Computed values

1. B diffusion along the coincidence interface of Cu(111) with Ta-terminated WC-type TaN(0001), lattices matched 4:3 by surface cells, in-plane rotation 30°, TaN lattice strained to fit by -0.6% and -0.6%: PBEsol (remark: the same calculation in r2SCAN missed its lab check; an idealized interface) segregation energy referenced to the solute's lowest-energy site in bulk Cu (negative values favor segregation) -1.41 eV
2. I-doped SnO2 (P42/mnm, 3.12% of O sites substituted, 1.7×10²¹ cm⁻³), periodic array of neutral dopants, at the undoped r2SCAN lattice, site symmetry m: r2SCAN (remark: not checked against measurements; the host is distorted throughout the cell; another form is close in energy, and other methods may prefer it) strain along the c axis if the cell were allowed to relax 1.093 %, strain normal to the c axis if the cell were allowed to relax 1.873 %, (Δa/a)/N_dopant 9.36 Å3, computed bandgap variation arising from impurity-induced lattice strain alone -0.540 eV
3. amorphous indium gallium zinc oxide with an atomic ratio of In:Ga:Zn = 1:2:1, Ga atom (bonded to 5 O at 1.83 to 2.15 Å), defect-free quenched configuration #7: r2SCAN (remark: such values missed their lab check; a learned potential made the glass) ⁷¹Ga QCC (C_Q) -22.1 MHz, quadrupolar asymmetry parameter ηQ 0.68
4. reaction MoI4* + Si* → MoI3* + SiI* on Mo(110) precovered with 10.7 Si per nm², periodic surface cell of 1.12 square nanometres: harmonic transition-state theory on optB88-vdW//rev-vdW-DF2 (remark: the same calculation in rev-vdW-DF2 missed its lab check on clean surfaces' barriers; an adsorbed state may be short-lived; a lower path, on which other bonds change too, may exist; may be too fast, as any rise to the separated fragments isn't counted) log10 of the site-normalized forward rate constant in s⁻¹ at unit coverages, 200 °C 5.3, log10 of the site-normalized forward rate constant in s⁻¹ at unit coverages, 300 °C 6.5, log10 of the site-normalized forward rate constant in s⁻¹ at unit coverages, 400 °C 7.4
5. scission by aqueous OH⁻ of the Nb–N bond in a NbO(OH)2-NHNbO(OH)2 cluster modeling the oxidized surface of niobium nitride, 3 extra explicit H2O, [etchant] = 1 M, hydrolysis pathway: PBE0-D3(BJ)/SMD//B3LYP-D4 (remark: this method missed its lab check; the change with temperature is unreliable; the metal has fewer neighbors than in many solids, so may react far more easily than its film; the metal may hold too few waters; ωB97M-V's barriers on metals are below measured ones; forms with a further bridge, which can be much lower, were left out) common logarithm of the transition-state theory (TST) rate per bond per second in 1 molar etchant at 80 °C 8.4
6. elementary step *CH3CH(CH3)O → *CH3CH(CH2)O + *H on the Si/Ti-terminated (131) facet of TiSi2 (C54 structure, a < b < c): r2SCAN+rVV10//rev-vdW-DF2 (remark: the same calculation in rev-vdW-DF2 missed its lab check) energy barrier for the surface reaction from the adsorbed initial state 1.40 eV
7. outward diffusion of B at the Si-terminated tetragonal WSi2(112) surface, 1.2 B atoms/nm², from its most stable site up to 2.15 Å deep to that on the surface: BEEF-vdW + harmonic transition-state theory on rescaled rev-vdW-DF2 geometries and vibrations (remark: not checked against measurements) decimal logarithm of the rate constant k in reciprocal seconds at 200 °C 4.9, decimal logarithm of the rate constant k in reciprocal seconds at 300 °C 6.4, decimal logarithm of the rate constant k in reciprocal seconds at 400 °C 7.5
8. HfSiO4 (space group No. 141), P_Si–Si_Hf center, charge +1, atom: Si with 5 O at 1.75 to 1.88 Å and 1 Si at 2.56 Å, part of the defect: PBEsol ΔSCF on r2SCAN geometries (remark: such values missed their lab check; the frozen core may make Si's shifts 10 to 20% too large) Si 2p core-level shift (CLS) referenced to the ideal bulk crystal 2.51 eV
9. anatase TiO2(001) with a terminal hydroxyl coverage of 4.7 OH/nm², reaction O-H* + Sn(NMe2)4 → O-Sn(NMe2)3* + HNMe2 (first ligand exchange), 1.28 nm² simulation cell: transition-state theory on ωB97M-V//r2SCAN+rVV10 (remark: r2SCAN+rVV10 missed its lab check on barriers; a barrierless path may exist; a higher saddle may lie on the way; the saddle covers only a later part of the step) log10 k (s⁻¹) for barrier crossing from the initial state of the path, 100 °C 11.7, log10 k (s⁻¹) for barrier crossing from the initial state of the path, 200 °C 12.0, log10 k (s⁻¹) for barrier crossing from the initial state of the path, 300 °C 12.1
10. Zn migration along the N-terminated Rh(111)/TiN(111) coincidence interface, lattices matched 16:13 by surface cells, in-plane rotation 13.9°, TiN lattice strained to fit by -0.4% and -0.4%: RPBE (remark: the same calculation in r2SCAN missed its lab check; an idealized interface) segregation energy referenced to the solute's lowest-energy site in bulk Rh (negative values favor segregation) -0.37 eV
11. gaseous MoCpBr, name: bromo(cyclopentadienyl)molybdenum: G0W0@ωB97X-D3(BJ)//ωB97X-D3(BJ) (remark: not checked against measurements) binding energy of occupied level 7, counted from the highest, with levels of like energy grouped 10.7 eV, binding energy of occupied level 8, counted from the highest, with levels of like energy grouped 11.0 eV, binding energy of occupied level 9, counted from the highest, with levels of like energy grouped 11.3 eV, binding energy of occupied level 10, counted from the highest, with levels of like energy grouped 13.8 eV, binding energy of occupied level 11, counted from the highest, with levels of like energy grouped 13.8 eV, binding energy of occupied level 12, counted from the highest, with levels of like energy grouped 14.6 eV
12. fluorine incorporated in place of oxygen in an amorphous Ga-Zn-O network (Ga-to-Zn ratio of 1 to 2), net charge +1, twofold-coordinated fluoride, F–Zn distances 1.98 and 1.99 Å: r2SCAN (remark: a learned potential made the glass) harmonic wavenumber of the highest localised defect vibration (host immobilised) 382 1/cm, net Bader charge of that fluorine atom -0.78 e